ferroelectric LiTaO3 in R3c, #161, Pd at the Li position by DD-RSH-CAM => nearest-neighbor Pd-O distance (charge state -1) 2.08 Å, Pd dopant offset from the lattice site at q = -1 0.73 Å
pristine (101) facet of anatase TiO2, F atom (bonded to Cl, and to Ti of the surface; one of 2 alike) of intact adsorbed ClF3, surface concentration Γ = 0.86 nm⁻² by r²SCAN on r²SCAN+rVV10 geometries (remark: at best metastable, as a reacted form is lower; less sure, as electrons probably drifted into a level that the hole pulls down) => net Bader charge of the core-ionized fluorine atom, core-hole charge included 0.04 e, increase in the adsorbate's Bader electron population with the core hole (an overestimate of the charge transfer) 0.27
the reaction CH3OH* + F* → CH3O* + HF* on Pt(111) by r²SCAN+rVV10//rev-vdW-DF2 (remark: not checked against measurements) => energy of reaction with all species adsorbed separately -0.02 eV
clean Ni(111), surface Ni atom (bonded to 9 Ni, and to Ti of the adsorbate; level with the adsorbate-free surface's top heavy atom; one of 2 alike) beside the adsorbed product of the step Ti(NMe2)4 → Ti(NMe2)3* + NMe2*, surface concentration Γ = 1.20 nm⁻² by r²SCAN ΔSCF on r²SCAN+rVV10 geometries (remark: its lab check passed, but had no case like this; its calibration, in a metal, may not carry over; the product may have lower forms; about the mean of a spin-split line) => EB(Ni 2p3/2) (EF = 0, calibrated to one experimental line) 851.89 eV
non-crystalline In-Zn oxide of metal composition In:Zn = 5:1, In atom (bonded to 6 O at 2.12 to 2.37 Å) (the higher in coupling of 2 such), quenched, defect-free, sample ID 4 by HSE06 on r²SCAN geometries (remark: such values missed their lab check, which had only other elements; a learned potential made the glass) => ¹¹⁵In NQCC (C_Q) 86 MHz
(001)-oriented polar orthorhombic Hf0.5Zr0.5O2 (space group Pca2_1) between short-circuited titanium-terminated TiN(111) electrodes, 8 cation planes thick, ordered alloy, rock-salt TiN strained to fit the film, abrupt single-domain model, polarization counted from cubic fluorite, polarized from bottom to top, with one O vacancy between cation planes 2 and 3 from the bottom, on a site that is threefold in the bulk, one per 79 Å², neutral cell by LDA on r²SCAN+rVV10 geometries (remark: not checked against measurements; the film became distorted at an interface) => vacancy formation energy E_f (O2 reference at 0 K, no correction) 6.79 eV
interstitial O near the interface of amorphous Al2O3 on amorphous InGaZnO4, 4.4 Å into the amorphous InGaZnO4 from interface 1, bonded to 2 O at charge +2, bonded to 2 Ga + 1 Zn at charge -2 by r²SCAN (remark: one site in one model; shallow levels aren't counted; includes a wider rearrangement of the stack; the defect moves or rebonds away from this site; its depth differs with its charge) => equilibrium trap charge state with EF at Ev of a-InGaZnO4 2 e, thermodynamically stable charge state for EF at the a-InGaZnO4 CBM -2 e
clean Ag(111), ordered monolayer of the sulfonic acid C18H38O3S (R-SO3H → RSO3* + ½ H2, R = octadecyl), coverage 3.97 molecules nm⁻², 2 per surface cell by BEEF-vdW on rev-vdW-DF2 geometries (remark: this kind of calculation missed its lab check; such changes were mostly too negative) => ΔWF upon coating -0.80 eV